Calculated properties

Compound & Case & Theory & Remark & Result \\
\hline
amorphous Zr2Al2O7 & reaction Zr-O + NH3 → Zr-NH2 + H-O of one molecule with one Zr-O bond, at one 2.03 Å bond picked for a low transition state and for a low product, with the attacked Zr bonded to 7 O, and the leaving O to 1 Al and 2 Zr at angles of 104° and 129° to the bond & PBE0-D3(BJ) on r²SCAN+rVV10 geometries & barely checked against measurements; a learned potential made the glass; other bonds change too; probably about 0.2 eV too low, to judge by coupled cluster on molecules; the search is unsure in glasses with a metal; the attacked bond doesn't fully break & barrier height ΔE‡ relative to the infinitely separated molecule and glass 0.97 eV \\
organosilicate glass (SiCOH) with one methyl group to three Si (modelled as Si30C10O55H30) & reaction Si-O + HBr → Si-Br + H-O of one molecule with one Si-O bond, at one 1.62 Å bond picked as typical, with the attacked Si bonded to 4 O, and the leaving O to 2 Si at an angle of 137° to the bond & r²SCAN+rVV10 & barely checked against measurements; the glass is a bond-switching model; probably about 0.2 eV too low, to judge by coupled cluster on molecules; the attacked bond doesn't fully break & barrier height ΔE‡ relative to the infinitely separated molecule and glass 1.39 eV; E_act with respect to the molecule's most favorable state next to the bond 1.40 eV \\
organosilica glass (SiCOH) with equimolar CH3 and Si (model composition Si22C22O33H66) & reaction Si-O + H2S → Si-SH + H-O of one molecule with one Si-O bond, single typical site: bond length 1.61 Å, Si under attack with 3 O and 1 C neighbors, departing O with 2 Si neighbors and a bond angle of 149° & PBE0-D3(BJ) on r²SCAN+rVV10 geometries & barely checked against measurements; the glass is a bond-switching model; probably about 0.2 eV too low, to judge by coupled cluster on molecules; a higher saddle may lie on the way & barrier height ΔE‡ relative to the infinitely separated molecule and glass 1.77 eV; E_act with respect to the molecule's most favorable state next to the bond 2.22 eV \\
(110) face of rutile TiO2 without adsorbates & ligand transfer O* + PCl3 → O-PCl2* + Cl*, which hands Cl to a top Ti atom (originally bonded to 5 O), 1.15 nm^2 surface supercell & rev-vdW-DF2//r²SCAN+rVV10 & not checked against measurements; a higher saddle may lie on the way; a lower path may exist; a spin crossing wasn't calculated; its electronic state is in doubt; other bonds change too; sensitive to the slab's thickness; the saddle covers only a later part of the step & apparent activation barrier relative to the separated reactants -0.48 eV \\
amorphous organosilicate dielectric (SiCOH) with a CH2 bridge fraction of 0.25 (model composition Si32C16O48H32) & reaction Si-O + H2S → Si-SH + H-O of one molecule with one Si-O bond, one bond selected for low ETS, r = 1.64 Å, θ(Si–O–Si) = 135°, nearest neighbors of attacked Si: 3 O and 1 C, of leaving O: 2 Si & r²SCAN+rVV10 & barely checked against measurements; the glass is a bond-switching model; probably about 0.2 eV too low, to judge by coupled cluster on molecules & barrier height ΔE‡ relative to the infinitely separated molecule and glass 1.43 eV; E_act with respect to the molecule's most favorable state next to the bond 1.59 eV \\
Si(111):H (1 H per top Si) & etch step (*Si)Si(OH)3 + H(g) → *Si• + SiH(OH)3(g) (H• breaking the last Si-Si back bond), supercell cross-section 1.15 nm² & r²SCAN+rVV10 & this method missed its lab check on barriers; a lower path may exist; a state is metallic, and so sensitive to the k-mesh; semilocal DFT tends to lower or remove radicals' barriers & transition state energy ETS referenced to the free reactants 0.48 eV \\
amorphous Zn2SiO4 & reaction Si-O + H2 → Si-H + H-O of one molecule with one Si-O bond, at one 1.61 Å bond picked as typical, with the attacked Si bonded to 4 O, and the leaving O to 1 Si and 2 Zn at angles of 118° and 148° to the bond & r²SCAN on r²SCAN+rVV10 geometries & barely checked against measurements; a learned potential made the glass; other bonds change too; probably about 0.2 eV too low, to judge by coupled cluster on molecules; the search is unsure in glasses with a metal; reducing the cations instead may be far more favourable; the highest of 2 saddles; the attacked bond doesn't fully break; a higher saddle may lie on the way & barrier height ΔE‡ relative to the infinitely separated molecule and glass 1.98 eV; E_act with respect to the molecule's most favorable state next to the bond 1.97 eV \\
amorphous Si:H at 10 at.% H concentration (cell composition H12Si108) & reaction Si-Si + CH3OH → Si-OCH3 + H-Si of one molecule with one Si-Si bond, at one representative 2.36 Å bond, attacked Si coordinated to 4 Si, leaving Si coordinated to 4 Si at 88°, 102° and 111° to that bond & PBE0-D3(BJ) on r²SCAN+rVV10 geometries & barely checked against measurements; a learned potential made the glass; some cells of the glass have a lower form; probably about 0.2 eV too low, to judge by coupled cluster on molecules; the highest of 3 saddles & barrier height ΔE‡ relative to the infinitely separated molecule and glass 2.90 eV \\
amorphous Nb2O5 & reaction Nb-O + H2 → Nb-H + H-O of one molecule with one Nb-O bond, lowest found in a search over such bonds & r²SCAN+rVV10 & barely checked against measurements; a learned potential made the glass; probably about 0.2 eV too low, to judge by coupled cluster on molecules; the search is unsure in glasses with a metal; reducing the cations instead may be far more favourable; the attacked bond doesn't fully break & barrier height ΔE‡ relative to the infinitely separated molecule and glass 0.63 eV \\
non-crystalline SiOₓ of composition x = 1.5 (Si44O66 cell) & reaction Si-O + H2 → Si-H + H-O of one molecule with one Si-O bond, for a single 1.66 Å bond selected for its low transition-state energy, attacked Si coordinated by 2 O and 2 Si, leaving O by 2 Si, Si–O–Si angle 147° & r²SCAN on r²SCAN+rVV10 geometries & barely checked against measurements; the glass is a bond-switching model; probably about 0.2 eV too low, to judge by coupled cluster on molecules & barrier height ΔE‡ relative to the infinitely separated molecule and glass 1.91 eV; E_act with respect to the molecule's most favorable state next to the bond 1.96 eV \\
amorphous GeS2 & reaction S-S + CH3OH → S-OCH3 + H-S of one molecule with one S-S bond, at one 2.06 Å bond picked for a low transition state, with the attacked S bonded to 1 S and 1 Ge, and the leaving S to 1 S and 1 Ge at an angle of 93° to the bond & PBE0-D3(BJ) on r²SCAN+rVV10 geometries & barely checked against measurements; a learned potential made the glass; other bonds change too; probably about 0.2 eV too low, to judge by coupled cluster on molecules; the highest of 2 saddles; a higher saddle may lie on the way & barrier height ΔE‡ relative to the infinitely separated molecule and glass 2.28 eV; E_act with respect to the molecule's most favorable state next to the bond 2.46 eV \\
clean InN(0001)-2×2 with In adatoms & reaction PH3(g) → PH2* + H* (dissociative adsorption; PH2 goes to the In rest atom and H to the In adatom) at an adatom and the nearest rest atom (bare In and bare In), 1.30 nm² cell & r²SCAN+rVV10 & this method missed its lab check on barriers; its electronic state is in doubt & relative energy of the transition state (zero = separated reactants) -0.28 eV; reverse barrier height Eb,rev 1.06 eV \\
amorphous phase of Si2N2O & reaction Si-N + H2S → Si-SH + H-N of one molecule with one Si-N bond, for one typical Si–N bond of length 1.75 Å, Si bound to 1 O and 3 N, departing N bound to 3 Si, Si–N–Si angles of 87° and 134° to this bond & rev-vdW-DF2 on r²SCAN+rVV10 geometries & barely checked against measurements; a learned potential made the glass; probably about 0.2 eV too low, to judge by coupled cluster on molecules; the attacked bond doesn't fully break & barrier height ΔE‡ relative to the infinitely separated molecule and glass 3.59 eV; E_act with respect to the molecule's most favorable state next to the bond 3.50 eV \\
otherwise H-passivated 3C-SiC(001)-2×1 & reaction H(g) + NH2* → NH* + H2(g) (abstraction by a radical) at a surface Si atom, H adsorbed on a neighbouring Si atom, 1.52 nm² slab cell & r²SCAN+rVV10 & this method missed its lab check on barriers & relative energy of the transition state (zero = separated reactants) 0.26 eV; reverse activation barrier measured from the adsorbed final state 0.51 eV \\
fluorosilicate glass (SiOF) with 7% F (modelled as Si36F8O68) & reaction Si-O + HBr → Si-Br + H-O of one molecule with one Si-O bond, at one 1.62 Å bond picked for a low transition state, with the attacked Si bonded to 1 F and 3 O, and the leaving O to 2 Si at an angle of 122° to the bond & r²SCAN+rVV10 & barely checked against measurements; the glass is a bond-switching model; probably about 0.2 eV too low, to judge by coupled cluster on molecules; the attacked bond doesn't fully break & barrier height ΔE‡ relative to the infinitely separated molecule and glass 0.95 eV; E_act with respect to the molecule's most favorable state next to the bond 0.92 eV \\
amorphous HfSiO4 & reaction Si-O + NH3 → Si-NH2 + H-O of one molecule with one Si-O bond, at one 1.59 Å bond picked for a low transition state, with the attacked Si bonded to 4 O, and the leaving O to 1 Si and 1 Hf at an angle of 117° to the bond & r²SCAN on r²SCAN+rVV10 geometries & barely checked against measurements; a learned potential made the glass; other bonds change too; probably about 0.2 eV too low, to judge by coupled cluster on molecules; the search is unsure in glasses with a metal; the attacked bond doesn't fully break & barrier height ΔE‡ relative to the infinitely separated molecule and glass 0.21 eV \\
silicon-rich a-SiN:H ([H] = 13 at.%, cell composition Si52N56H16) & reaction Si-N + HBr → Si-Br + H-N of one molecule with one Si-N bond, for cleavage of one 1.78 Å bond selected for a low saddle-point energy, between the attacked Si (bonded to 3 N, 1 Si) and the leaving N (bonded to 3 Si, at 103° and 113° to the bond) & PBE0-D3(BJ) on r²SCAN+rVV10 geometries & barely checked against measurements; the glass is a bond-switching model; probably about 0.2 eV too low, to judge by coupled cluster on molecules; the attacked bond doesn't fully break & barrier height ΔE‡ relative to the infinitely separated molecule and glass -0.41 eV \\
amorphous phase of CaMgSi2O6 & reaction Ca-O + H2 → Ca-H + H-O of one molecule with one Ca-O bond, typical Ca–O bond of 2.33 Å, with 8 O around the attacked Ca and 1 Si, 1 Mg and 2 Ca on the leaving O, at angles of 84°, 91° and 140° to the bond & rev-vdW-DF2 on r²SCAN+rVV10 geometries & barely checked against measurements; a learned potential made the glass; other bonds change too; probably about 0.2 eV too low, to judge by coupled cluster on molecules; the search is unsure in glasses with a metal & barrier height ΔE‡ relative to the infinitely separated molecule and glass 2.04 eV \\
amorphous phase of La2Si2O7 & reaction Si-O + HF → Si-F + H-O of one molecule with one Si-O bond, typical-bond average, N = 2 & PBE0-D3(BJ) on r²SCAN+rVV10 geometries & barely checked against measurements; a learned potential made the glass; probably about 0.2 eV too low, to judge by coupled cluster on molecules; the search is unsure in glasses with a metal; many such bonds gave no path; the molecule may have easier ways to react; at some sites the attacked bond doesn't fully break & barrier height ΔE‡ relative to the infinitely separated molecule and glass 0.79 eV \\
amorphous SiOₓ with x = 1.75 (modelled as Si40O70) & reaction Si-Si + HCl → Si-Cl + H-Si of one molecule with one Si-Si bond, at one 2.35 Å bond picked for a low transition state, with the attacked Si bonded to 3 O and 1 Si, and the leaving Si to 3 O and 1 Si at angles of 102°, 103° and 132° to the bond & r²SCAN+rVV10 & barely checked against measurements; the glass is a bond-switching model; probably about 0.2 eV too low, to judge by coupled cluster on molecules; the highest of 2 saddles & barrier height ΔE‡ relative to the infinitely separated molecule and glass 0.93 eV; E_act with respect to the molecule's most favorable state next to the bond 1.32 eV \\
Si40O40N18C10H14 model of amorphous SiOCN with 11 at.% hydrogen & reaction Si-C + HCl → Si-Cl + H-C of one molecule with one Si-C bond, 2.03 Å Si–C bond, the one site taken for a low TS, attacked Si neighbours 1 O, 1 N and 2 C, leaving C neighbours 4 Si, 99°, 115° and 116° to the bond & PBE0-D3(BJ) on r²SCAN+rVV10 geometries & barely checked against measurements; the glass is a bond-switching model; probably about 0.2 eV too low, to judge by coupled cluster on molecules; the highest of 2 saddles & barrier height ΔE‡ relative to the infinitely separated molecule and glass 0.94 eV; E_act with respect to the molecule's most favorable state next to the bond 1.51 eV \\
amorphous phase of Ta2O5 & reaction Ta-O + H2S → Ta-SH + H-O of one molecule with one Ta-O bond, scission of a representative 1.9 Å bond, with 6 O around the attacked tantalum and 2 Ta subtending 141° at the leaving oxygen & PBE0-D3(BJ) on r²SCAN+rVV10 geometries & barely checked against measurements; a learned potential made the glass; other bonds change too; probably about 0.2 eV too low, to judge by coupled cluster on molecules; the search is unsure in glasses with a metal; the attacked bond doesn't fully break & barrier height ΔE‡ relative to the infinitely separated molecule and glass 2.12 eV; E_act with respect to the molecule's most favorable state next to the bond 0.56 eV \\
amorphous SiBCN with 8% H (modelled as Si28B24N54C8H10) & reaction B-N + CH3OH → B-OCH3 + H-N of one molecule with one B-N bond, lowest found in a search over such bonds & r²SCAN on r²SCAN+rVV10 geometries & barely checked against measurements; the glass is a bond-switching model; this glass's gap and easiest reactions may be those of defects; probably about 0.2 eV too low, to judge by coupled cluster on molecules; the molecule may have easier ways to react; the attacked bond doesn't fully break & barrier height ΔE‡ relative to the infinitely separated molecule and glass -0.24 eV \\
GaN(0001) with three quarters of the topmost Ga atoms bearing OH and the remaining quarter bearing H2O & reaction O-H* + Si2Cl6 → O-Si(SiCl3)Cl2* + HCl (first ligand exchange; SiCl3 = trichlorosilyl), periodic surface cell, 1.05 nm² & ωB97M-V//r²SCAN+rVV10 & r2SCAN+rVV10 missed its lab check on barriers; the polar slab has an unscreened field & relative energy of the transition state (zero = separated reactants) 0.07 eV; effective energy barrier including the desorption step (largest climb from any state to any later state) 0.58 eV \\